Calculated properties

We ran HSE06 on a substitutional N impurity at the O site next to a substitutional Ti impurity at the Mg site in MgO (magnesium oxide) [Fm-3m] (charge 0, spin 1/2, about C4v symmetry, nucleus: Mg with 5 O at 2.09 to 2.14 Å and 1 N at 2.12 Å, 2.91 Å from the atom with the most spin, mean of 4 alike) (remark: the isotropic part lacks core polarization) and found that its principal ²⁵Mg hyperfine value (smallest in size) is 0.01 MHz, its principal ²⁵Mg hyperfine value (middle in size) is 0.52 MHz and its principal ²⁵Mg hyperfine value (largest in size) is 0.59 MHz.